Computed values

According to LDA on r2SCAN+rVV10 geometries, a short-circuited Mo(110)/Hf0.5Zr0.5O2(001)/Mo(110) capacitor with a polar Pca2_1 film (8 cation planes thick, ordered alloy, bcc Mo strained to fit the film, abrupt single-domain model, polarization counted from cubic fluorite, with W in place of all the outermost cations and 1 O added for each outermost cation at its top interface, polarized toward the top interface) (remark: not checked against measurements) has an E_z in the film (+z along the out-of-plane polarization) of 0.0 MV/cm.